Computed values

ordered ZnSe0.5Te0.5 (space group P-4m2), -0.5% (100) biaxial strain by Stillinger-Weber (force field) -> energy relative to the unstrained cell 0.521 meV/atom, mean in-plane stress, positive in tension -0.666 GPa